When a C atom (in C2H6HfN; bonded to 3 H and N; one of 2 alike) of the adsorbed product of the step O-H* + (O)2Hf(NMe2)2* → (O)3Hf(NMe2)* + HNMe2 (earlier: Hf(NMe2)4 binds at O-H and loses NMe2 as HNMe2, then the grafted group loses NMe2 as HNMe2 to another O-H) on hydroxylated (-111) face of monoclinic-phase HfO2 bearing 2.3 terminal and 2.3 bridging OH groups per square nanometer (surface coverage 0.76 nm⁻²) is calculated with r²SCAN ΔSCF on r²SCAN+rVV10 geometries (remark: its lab check passed, but had no case like this; the product may have lower forms), the core-level C 1s binding energy (from the vacuum level of the adsorbate-free surface, calibrated to one measured line) is 290.45 eV.
We ran PBEsol ΔSCF on r²SCAN+rVV10 geometries on a C atom (bonded to 3 H and Si; one of 3 alike) of intact adsorbed SiMe3Cl on O-precovered Ru(0001) (0.25 ML, hcp sites, 2×2) (surface coverage 0.99 nm⁻²) (remark: its lab check passed, but had no case like this; at best metastable, as a reacted form is lower; the hole is probably overscreened in this small cell) and found that its core-level C 1s binding energy (from the Fermi level, calibrated to one measured line) is 284.34 eV.
When a surface C atom (bonded to 4 C; 1.8 Å below the surface's top heavy atom; one of 8 alike) of diamond(100)-(2×1), with one H on each dimer atom is calculated with PBEsol ΔSCF on r²SCAN+rVV10 geometries, the core-level C 1s binding energy (from the vacuum level, calibrated to one measured line) is 288.18 eV.
When a C atom (in C7H6O; bonded to 3 C) of reacted benzaldehyde (turned into C8H9O (with CH3 from the slab, on Si)) on amorphous SiO2 with 4.1 Si-CH3 per nm² (coverage 0.69 per nm²) is calculated with HSE06 ΔSCF on r²SCAN+rVV10 geometries (remark: its lab check passed, but had no case like this; one small patch, and a learned potential made the glass; other products may be lower), the core-level C 1s binding energy (from the vacuum level of the adsorbate-free surface, calibrated to one measured line) is 289.25 eV.